First-principles data

| compound | space group | case | method | remark | result |
|---|---|---|---|---|---|
| film of CdTe(111)A (F-43m) on BaI2(001) (Pnma), coincidence cell 2 | - | - | r²SCAN+rVV10 with HSE06 band edges | - | VBO (CdTe − BaI2) 1.13 eV; CBO (CdTe − BaI2) -1.48 eV |
| film of Ba3P14(011) (P2_1/c) on Bi2O2Se(112) (I4/mmm) | - | - | r²SCAN+rVV10 with HSE06 band edges | - | VBO (Ba3P14 − Bi2O2Se) -0.0674 eV; CBO (Ba3P14 − Bi2O2Se) 1.42 eV |
| Hf4Ga2N | P4/mmm | partner: MgO(001) | r²SCAN+rVV10 | - | r2SCAN+rVV10 work of adhesion to MgO(001) 2.15 J/m² |
| I4/mmm In(001) on Pna21 ZnSiN2(010) | - | - | r²SCAN+rVV10 | this method failed a lab check: work of separation | work of separation 1.05 J/m² |
| In0.375Ga0.625As0.75P0.25/In0.5Al0.5P heterojunction, strained to GaAs (001) | - | - | HSE06 + SOC | - | CBO (In0.5Al0.5P − In0.375Ga0.625As0.75P0.25) 0.339 eV; VBO (In0.375Ga0.625As0.75P0.25 − In0.5Al0.5P) 0.763 eV; computed E_g(In0.375Ga0.625As0.75P0.25) 1.10 eV; computed E_g(In0.5Al0.5P) 2.20 eV |
| NaSbO3/PbTiO3 heterojunction, strained to LaGaO3 (001) | - | - | a dielectric-dependent hybrid + SOC | this method failed a lab check: barrier for electrons | CBO (PbTiO3 − NaSbO3) 0.968 eV |
| Ti4Mn2O | Fd-3m, cubic | - | r²SCAN | - | maximum local magnetic moment 2.56 Bohr magnetons; μ_0M 0.29 T; abs(P(E_F)) 11 %; energy advantage of parallel spin alignment over the best alternative arrangement 25 meV per magnetic atom |
| Tl2ZnSnO6 | Pna2_1, orthorhombic | NM calculation | r²SCAN | - | density 8.59 g/cm^3; cohesion energy 3.77 eV atom⁻¹ |
| Sc2AlO | P6_3/mmc, hexagonal | - | r²SCAN | - | first-step magnesium uptake by weight of starting material 228.6 % |
| CaS(100) (Fm-3m) with a ScPd3(100) (Pm-3m) overlayer | - | - | r²SCAN+rVV10 | - | closest atomic contact across the interface 2.61 Å; interface dipole barrier 1.39 eV |
| ZnS0.5Te0.5/ZnSe on GaAs(001) | - | - | HSE06 + SOC | - | CBO (ZnSe − ZnS0.5Te0.5) -0.380 eV; VBO (ZnS0.5Te0.5 − ZnSe) 0.544 eV; computed E_g(ZnS0.5Te0.5) 2.15 eV; computed E_g(ZnSe) 2.32 eV |
| P42/mnm RuO2(100) on I41/a CaWO4(001) | - | - | r²SCAN+rVV10 | - | closest atomic contact across the interface 1.98 Å; interface dipole barrier -0.0230 eV |
| AlP(110) (F-43m) with a HgCdTe2(100) (P-4m2) [zincblende (110)] overlayer | - | - | r²SCAN+rVV10 | - | work of separation 0.710 J/m²; closest atomic contact across the interface 2.42 Å; interface dipole barrier -0.369 eV |
| ZnS(110) (F-43m) with a RhSi(110) (P2_13) overlayer | - | - | r²SCAN+rVV10 | this method failed a lab check: work of separation | work of separation 0.817 J/m² |
| P2/c ZnWO4(111) on P21/c ZrO2(11-1) | - | - | r²SCAN+rVV10 | - | work of separation 1.63 J/m²; closest atomic contact across the interface 1.97 Å; interface dipole barrier 0.831 eV |
| CaCN2(01-12) (R-3m) with a GaAs(100) (F-43m) overlayer | - | - | r²SCAN+rVV10 | - | work of separation 0.701 J/m²; closest atomic contact across the interface 2.11 Å; interface dipole barrier 1.49 eV |